Computed values

Ba2H3I [P-3m1, No. 164], (11-20)-oriented surface, 8.9 Å film by GGA-PBEsol => γ_surf 0.4 J/m2
SnCdS2 [P63mc, No. 186], (10-10)-oriented surface, 14.1 Å film by HISS (remark: doubtful: it includes the strain energy of another functional's geometry) => γ_surf 0.1 J/m2
Co4Fe [R-3m, No. 166], (0001)-oriented surface, 8.0 Å film by BEEF-vdW (remark: doubtful: it includes the strain energy of another functional's geometry) => γ_surf 2.6 J/m2
CrTa3 [P4/mmm, No. 123], (1 1 0)-oriented surface, 6.7 Å film by r²SCAN => γ_surf 2.8 J/m2
zirconium monogermanide [Cmcm, No. 63], (0 1 0)-oriented surface, 5.0 Å film by r²SCAN => γ_surf 1.3 J/m2
K2CdCl4 [C2/m], (100) surface, 22.9 Å film by HSE => γ_surf 0.2 J/m2
CrGeO4 [I41md, No. 109], (1 1 0)-oriented surface, 8.8 Å film by HSE03 (remark: doubtful: it includes the strain energy of another functional's geometry) => γ_surf 1.2 J/m2
Mg2Cr2O7 [C2/m], (110) surface, 4.9 Å film by r²SCAN => γ_surf 0.8 J/m2
Sn2SrCs2Se4 [C2/m, No. 12], (0 1 0)-oriented surface, 4.2 Å film by SG4 (remark: doubtful: the cells may differ in a second way, such as a distortion that only some of them made, so their differences needn't come from the stated change) => γ_surf 0.2 J/m2
Al2InNAs2 [P3m1, No. 156], (11-20)-oriented surface, 7.7 Å film by GGA-PBEsol => γ_surf 0.7 J/m2
Pd3Ni7 [C2/m], (100) surface, 19.1 Å film by MEAM (force field) => γ_surf 1.9 J/m2
zinc cyanamide [R-3m, No. 166], (11-20)-oriented surface, 9.7 Å film by r²SCAN => γ_surf 0.5 J/m2